Task: estimate the r2SCAN+rVV10 result for triclinic C7H14NNaO9P2 in P-1.
Answer: conduction-band density-of-states effective mass 10 m_0, CB effective density of states at 300 K 8.3e+20 cm⁻³, energy difference between the first and second conduction bands 0.04 eV, hole effective mass 11 m_0, mdh* 10 m_0 and 300 K effective density of valence-band states NV 8.2e+20 cm⁻³

Task: estimate the r²SCAN result for orthorhombic neodymium tin sulfide Nd2SnS5 in Pbam.
Answer: conduction-band density-of-states effective mass 0.20 m_0, CB effective density of states at 300 K 2.2e+18 cm⁻³, energy difference between the first and second conduction bands 1.02 eV, hole effective mass 0.91 m_0, mdh* 1.5 m_0 and 300 K effective density of valence-band states NV 4.5e+19 cm⁻³

Task: estimate the r2SCAN+rVV10 result for tetragonal potassium terbium telluride KTbTe4 in P4/nbm.
Answer: conduction-band density-of-states effective mass 2.7 m_0, CB effective density of states at 300 K 1.1e+20 cm⁻³, energy difference between the first and second conduction bands 0.00 eV, hole effective mass 0.38 m_0, mdh* 0.81 m_0 and 300 K effective density of valence-band states NV 1.8e+19 cm⁻³

Task: estimate the r2SCAN+rVV10 result for orthorhombic K2BeSiSe4 in Fddd.
Answer: conduction-band density-of-states effective mass 2.7 m_0, CB effective density of states at 300 K 1.1e+20 cm⁻³, energy difference between the first and second conduction bands 0.01 eV, hole effective mass 1.1 m_0, mdh* 1.5 m_0 and 300 K effective density of valence-band states NV 4.6e+19 cm⁻³

Q: What does r2SCAN+rVV10 give for orthorhombic K2AsTe2 in Pnma?
A: The conduction-band density-of-states effective mass is 1.1 m_0, the CB effective density of states at 300 K is 3.1e+19 cm⁻³, the energy difference between the first and second conduction bands is 0.00 eV, the hole effective mass is 0.69 m_0, the mdh* is 1.2 m_0 and the 300 K effective density of valence-band states NV is 3.2e+19 cm⁻³.

Q: What does r2SCAN+rVV10 give for MnTl2SnPo4 in I-42m?
A: The conduction-band density-of-states effective mass is 0.44 m_0, the CB effective density of states at 300 K is 7.2e+18 cm⁻³, the energy distance to the next-lowest conduction band with the same spin orientation is 0.15 eV, the hole effective mass is 0.50 m_0, the mdh* is 0.60 m_0 and the 300 K effective density of valence-band states NV is 1.2e+19 cm⁻³.

Task: estimate the r²SCAN result for triclinic lithium technetium hydride Li3TcH7 in P1.
Answer: conduction-band density-of-states effective mass 5.1 m_0, CB effective density of states at 300 K 2.9e+20 cm⁻³, energy distance to the next-lowest conduction band with the same spin orientation 1.81 eV, hole effective mass 7.1 m_0, mdh* 8.6 m_0 and 300 K effective density of valence-band states NV 6.3e+20 cm⁻³

Q: What does r²SCAN give for tetragonal LaPuO2Te in I4mm?
A: The conduction-band density-of-states effective mass is 3.4 m_0, the CB effective density of states at 300 K is 1.6e+20 cm⁻³, the energy distance to the next-lowest conduction band with the same spin orientation is 0.05 eV, the absolute energy difference between the majority- and minority-spin conduction band edges is 1.01 eV, the hole effective mass is 8.0 m_0 and the mdh* is 11 m_0.

Q: What does r²SCAN give for tetragonal indium plutonium oxide In2PuO6 in P4_2/mnm?
A: The conduction-band density-of-states effective mass is 3.4 m_0, the CB effective density of states at 300 K is 1.6e+20 cm⁻³, the energy distance to the next-lowest conduction band with the same spin orientation is 0.05 eV, the absolute energy difference between the majority- and minority-spin conduction band edges is 0.76 eV, the hole effective mass is 6.5 m_0 and the mdh* is 7.5 m_0.

Q: What does r2SCAN+rVV10 give for monoclinic cesium lithium lead selenide CsLiPbSe2 in C2/m?
A: The conduction-band density-of-states effective mass is 0.59 m_0, the CB effective density of states at 300 K is 1.1e+19 cm⁻³, the energy difference between the first and second conduction bands is 0.63 eV, the hole effective mass is 2.1 m_0, the mdh* is 5.6 m_0 and the 300 K effective density of valence-band states NV is 3.3e+20 cm⁻³.

Task: estimate the r2SCAN+rVV10 result for Tl3Sm2ErSe6 in C2/m.
Answer: conduction-band density-of-states effective mass 3.3 m_0, CB effective density of states at 300 K 1.5e+20 cm⁻³, energy difference between the first and second conduction bands 0.16 eV, hole effective mass 0.28 m_0, mdh* 0.30 m_0 and 300 K effective density of valence-band states NV 4.1e+18 cm⁻³

Task: estimate the r2SCAN+rVV10 result for monoclinic HgInBF4 in C2/m.
Answer: conduction-band density-of-states effective mass 1.5 m_0, CB effective density of states at 300 K 4.6e+19 cm⁻³, energy difference between the first and second conduction bands 0.17 eV, hole effective mass 0.37 m_0, mdh* 1.2 m_0 and 300 K effective density of valence-band states NV 3.3e+19 cm⁻³

Q: What does r²SCAN give for orthorhombic BaCaSn intermetallic in Pnma?
A: The conduction-band density-of-states effective mass is 0.39 m_0, the CB effective density of states at 300 K is 6e+18 cm⁻³, the energy difference between the first and second conduction bands is 0.50 eV, the hole effective mass is 0.88 m_0, the mdh* is 2.3 m_0 and the 300 K effective density of valence-band states NV is 8.6e+19 cm⁻³.

Q: What does r²SCAN give for orthorhombic cesium rubidium calcium fluoride Cs2RbCaF5 in Immm?
A: The conduction-band density-of-states effective mass is 0.53 m_0, the CB effective density of states at 300 K is 9.5e+18 cm⁻³, the energy difference between the first and second conduction bands is 0.68 eV, the hole effective mass is 7.6 m_0, the mdh* is 9.6 m_0 and the 300 K effective density of valence-band states NV is 7.5e+20 cm⁻³.

Q: What does r2SCAN+rVV10 give for monoclinic RbAuPSeS2 in C2/m?
A: The conduction-band density-of-states effective mass is 0.71 m_0, the CB effective density of states at 300 K is 1.5e+19 cm⁻³, the energy difference between the first and second conduction bands is 0.54 eV, the hole effective mass is 1.1 m_0, the mdh* is 1.3 m_0 and the 300 K effective density of valence-band states NV is 3.9e+19 cm⁻³.

Q: What does r²SCAN give for monoclinic rubidium potassium thallium fluoride Rb2K3TlF6 in C2/m?
A: The conduction-band density-of-states effective mass is 6.1 m_0, the CB effective density of states at 300 K is 3.7e+20 cm⁻³, the energy difference between the first and second conduction bands is 1.32 eV, the hole effective mass is 5.7 m_0, the mdh* is 7.5 m_0 and the 300 K effective density of valence-band states NV is 5.2e+20 cm⁻³.

Q: What does r2SCAN+U give for monoclinic iron gold scandium oxide FeAu2ScO6 in C2/c?
A: The conduction-band density-of-states effective mass is 1.8 m_0, the CB effective density of states at 300 K is 6.2e+19 cm⁻³, the energy distance to the next-lowest conduction band with the same spin orientation is 0.25 eV, the hole effective mass is 2.5 m_0, the mdh* is 6.1 m_0 and the 300 K effective density of valence-band states NV is 3.7e+20 cm⁻³.

Q: What does r2SCAN+U+rVV10 give for trigonal sodium plutonium vanadium chloride NaPuVCl6 in P-31c?
A: The conduction-band density-of-states effective mass is 17 m_0, the CB effective density of states at 300 K is 1.7e+21 cm⁻³, the energy distance to the next-lowest conduction band with the same spin orientation is 0.02 eV, the absolute energy difference between the majority- and minority-spin conduction band edges is 0.09 eV, the mdh* is 14 m_0 and the 300 K effective density of valence-band states NV is 1.3e+21 cm⁻³.

Q: What does r2SCAN+rVV10 give for Rb3Sc2NpTe6 in C2/m?
A: The conduction-band density-of-states effective mass is 1.7 m_0, the CB effective density of states at 300 K is 5.7e+19 cm⁻³, the energy distance to the next-lowest conduction band with the same spin orientation is 0.04 eV, the hole effective mass is 1.2 m_0, the mdh* is 1.3 m_0 and the 300 K effective density of valence-band states NV is 3.9e+19 cm⁻³.

Q: What does r²SCAN give for monoclinic GeTe2O6 in C2/c?
A: The conduction-band density-of-states effective mass is 5.6 m_0, the CB effective density of states at 300 K is 3.3e+20 cm⁻³, the energy difference between the first and second conduction bands is 0.00 eV, the hole effective mass is 3.5 m_0, the mdh* is 3.7 m_0 and the 300 K effective density of valence-band states NV is 1.8e+20 cm⁻³.

Task: estimate the r²SCAN result for monoclinic Rb2EuP2O7 in C2/c.
Answer: conduction-band density-of-states effective mass 0.30 m_0, CB effective density of states at 300 K 4.2e+18 cm⁻³, energy distance to the next-lowest conduction band with the same spin orientation 0.94 eV, absolute energy difference between the majority- and minority-spin conduction band edges 0.14 eV, mdh* 36 m_0 and 300 K effective density of valence-band states NV 5.5e+21 cm⁻³

Task: estimate the r²SCAN result for monoclinic SnPO4 in C2/m.
Answer: conduction-band density-of-states effective mass 0.53 m_0, CB effective density of states at 300 K 9.6e+18 cm⁻³, energy difference between the first and second conduction bands 1.11 eV, hole effective mass 2.5 m_0, mdh* 4.4 m_0 and 300 K effective density of valence-band states NV 2.3e+20 cm⁻³

Task: estimate the r2SCAN+rVV10 result for triclinic C8H10Cu2I3NO2 in P-1.
Answer: conduction-band density-of-states effective mass 6.1 m_0, CB effective density of states at 300 K 3.7e+20 cm⁻³, energy difference between the first and second conduction bands 0.05 eV, hole effective mass 3.5 m_0, mdh* 6.3 m_0 and 300 K effective density of valence-band states NV 3.9e+20 cm⁻³

Q: What does r²SCAN give for rhombohedral rubidium barium chromium oxide Rb2BaCr2O8 in R-3m?
A: The conduction-band density-of-states effective mass is 7.6 m_0, the CB effective density of states at 300 K is 5.3e+20 cm⁻³, the energy difference between the first and second conduction bands is 0.11 eV, the hole effective mass is 4.5 m_0, the mdh* is 5.8 m_0 and the 300 K effective density of valence-band states NV is 3.5e+20 cm⁻³.